DFT results

According to HSE06-D3(BJ)//r²SCAN+rVV10, bis(ethylcyclopentadienyl)ruthenium adsorbed on a full inhibitor layer of octylphosphonic acid (bound by OctPO3H2 + OH* → PC8H18O3* + H2O; 0.7 per nm²) on methylated amorphous SiO2 (a model of SiOCH), with 2.8 Si-CH3 and 1.4 OH per nm² (1.45 nm² cell) (remark: not checked against measurements; one patch of a glass that a learned potential made; the slab may have a lower form) has a molecular adsorption energy, E(surface + molecule) − E(surface) − E(molecule) of -1.01 eV.